Simulation summary

V_O with added S near the a-Al2O3/a-InGaZn4O7 interface (0.2 Å deep in a-Al2O3, measured from interface 1) was studied in hybrid DFT (HSE06) (remark: one site in one model; the passivant doesn't stay bonded at the defect), where its total spin magnetisation in charge state +6 equals 0.00 Bohr magnetons, its nearest-neighbour distance of the S atom (S–O), q = +6 equals 1.466 Å and its IAO charge of the S atom, charge state +6 equals 1.66 e. Within hybrid DFT (HSE06), In vacancy with 3 added H atoms near the amorphous HfO2/amorphous In2O3 interface (3.0 Å deep in a-In2O3, measured from interface 1) (remark: one site in one model) is found to have a total spin magnetisation in charge state +3 of 1 Bohr magnetons and a Hirshfeld spin population of the most spin-polarized atom, O, charge state +3 of 0.51 Bohr magnetons. Within hybrid DFT (HSE06), free-standing 2H-WS2 monolayer with an adsorbed Ca atom (remark: such sites, shapes and spins missed their lab check) is found to have an overall spin moment when the charge is +2 of 0.0 Bohr magnetons, a d(Ca–S) to the nearest neighbour at q = +2 of 2.69 Å, a height of the Ca atom above the outermost atomic plane (q = +2) of 1.93 Å, a Bader net charge on calcium in charge state +2 of 1.62 e, an overall spin moment when the charge is +1 of 1 Bohr magnetons and a d(Ca–S) to the nearest neighbour at q = +1 of 2.82 Å. near-interfacial V_O defect containing 2 added F atoms, m-HfO2(001) on a-SiO2 (m-HfO2 side of interface 1, defect-interface separation 0.7 Å) was studied in hybrid DFT (HSE06) (remark: one site in one model), where its total spin magnetisation in charge state +2 equals 0.00 Bohr magnetons. Within hybrid DFT (HSE06), a Ga dangling bond (backed by two As and one O) with Si in place of the Ga near the interface of Al2O3 on cation-terminated In0.5Ga0.5As(001) (in In0.5Ga0.5As, 0.3 Å from the lower cation-terminated In0.5Ga0.5As(001)/Al2O3 interface (no. 2)) (remark: one site in one model) is found to have a total spin magnetisation in charge state -2 of 0.00 Bohr magnetons, a nearest-neighbour distance of the Si atom (Si–O), q = -2 of 1.676 Å and an IAO charge of the Si atom, charge state -2 of 0.44 e. a P vacancy near the interface of Al2O3 on In-terminated InP(001) (7.9 Å into the InP from interface 2, the lower cation-terminated (001) face of InP against Al2O3, at a site bonded to 4 In) was studied in hybrid DFT (HSE06) (remark: one site in one model), where its total spin magnetisation in charge state +3 equals 0.00 Bohr magnetons and its shortest In–In internuclear distance across the vacancy with defect charge q = +3 equals 5.12 Å. an Al vacancy in the interfacial region of pseudomorphic Al0.25Ga0.75N on GaN(0001) (d = 1.6 Å from interface 1 into Al0.25Ga0.75N, the Ga face (0001) of GaN against Al0.25Ga0.75N, 4-fold N coordination) was studied in hybrid DFT (HSE06) (remark: one site in one model), where its total spin magnetisation in charge state 0 equals 3 Bohr magnetons, its shortest N–N internuclear distance across the vacancy with defect charge q = 0 equals 3.45 Å and its Hirshfeld spin population of the most spin-polarized atom, N, charge state 0 equals 0.63 Bohr magnetons. Within hybrid DFT (HSE06), Si-site Cu complexed with H in the vicinity of the Si(001)–SiO2 interface (3.6 Å from interface 1 on the Si side) (remark: one site in one model) is found to have a total spin magnetisation in charge state -1 of 1 Bohr magnetons and a Hirshfeld spin population of the most spin-polarized atom, Cu, charge state -1 of 0.18 Bohr magnetons. interstitial H at the interface between SiO2 and Si0.75Ge0.25(110) strained to the Si lattice (distance to interface 1 = 4.3 Å, in a-SiO2, CN(Si) = 1 at q = +1, CN(Si) = 1 at q = -1) was studied in hybrid DFT (HSE06) (remark: one site in one model; its rebonding leaves an atom further out short of a bond), where its total spin magnetisation in charge state +1 equals 0.00 Bohr magnetons, its nearest-neighbour distance of the H atom (H–Si), q = +1 equals 1.469 Å and its IAO charge of the H atom, charge state +1 equals -0.14 e. Within hybrid DFT (HSE06), an interstitial O defect in the near-interface region of a SiO2/4H-SiC(11-20) stack (d = 7.4 Å into 4H-SiC (interface 2), q = +2: 1 C + 2 Si bonded, q = -2: 4 Si bonded) (remark: one site in one model) is found to have a total spin magnetisation in charge state +2 of 0.00 Bohr magnetons, a nearest-neighbour distance of the O atom (O–C), q = +2 of 1.320 Å and an IAO charge of the O atom, charge state +2 of -0.50 e. an O vacancy with added 2 F near the interface of amorphous ZrO2 on amorphous Al2O3 (0.1 Å into the amorphous Al2O3 from interface 1) was studied in hybrid DFT (HSE06) (remark: one site in one model; its depth differs with its charge), where its total spin magnetisation in charge state +2 equals 0.00 Bohr magnetons.